Simulation summary

| formula | symmetry | system | theory | remark | result |
|---|---|---|---|---|---|
| Hf3V8Mo | No. 8 | Vac_Hf^0 (next to 3 Hf, 1 Mo and 12 V), 36-atom cell, from the pure elements | MS0 | doubtful: it includes the strain energy of another functional's geometry | defect formation energy 4.41 eV |
| Ba2CN2I2 (010) | No. 12 | 9.5 Å film | r2SCAN+SOC | doubtful: it includes the strain energy of another functional's geometry | surface energy 0.25 J/m2 |
| Ga2Sn2Bi | No. 139 | V_Ga^0, 25-atom cell | DFT (LDA) | doubtful: the cells may differ in a second way, such as a distortion that only some of them made, so their differences needn't come from the stated change | density of states within about 0.4 eV of the Fermi level 0.464 states/eV per atom |
| tetragonal double perovskite strontium zinc tungstate (100) | - | 11.1 Å film | r2SCAN+D3(BJ)-ATM | - | ionization energy 5.82 eV |